First-principles data

DFT (r2SCAN) gives an In atom (neighbours O at 2.06, 2.07, 2.14, 2.14 and 2.20 Å; nearest metal Zn at 2.94 Å; 4.93 Å from the defect) at an O vacancy (charge +1; the missing O was bonded to 1 In and 3 Zn; nearest metals In at 1.8 Å, Zn at 2.2 Å, Zn at 2.4 Å, Zn at 2.5 Å and Ga at 3.5 Å) in a-InGaZnO₄ model prepared by cooling at 270 K/ps (remark: a learned potential made the glass; it may ionize in a larger cell; this form is never the stable one in HSE06) a site-projected s spin magnetisation (PAW sphere) of 0.003 electrons, a p-orbital spin population in the atom's PAW sphere of 0.001 electrons and an on-site d spin population (PAW sphere) of 0.001 electrons.